PtCuAl [No. 107], at 3 gigapascals / DFT (PBEsol) / average DOS within approximately ±0.2 eV of the Fermi level 0.359 states/eV per atom / mean Fermi velocity ⟨v_F⟩ 8.335 10⁵ m/s
Hf4TaC5 [No. 166] / DFT (PBEsol) / average DOS within approximately ±0.2 eV of the Fermi level 0.212 states/eV per atom
PbSnTe2 [No. 51], +0.5% (001) biaxial strain / DFT (PBE) (remark: doubtful) / average DOS within approximately ±0.2 eV of the Fermi level 0.088 states/eV per atom
NbMoSe2Te2, 2D slab / DFT-LDA / average DOS within approximately ±0.2 eV of the Fermi level 0.480 states/eV per atom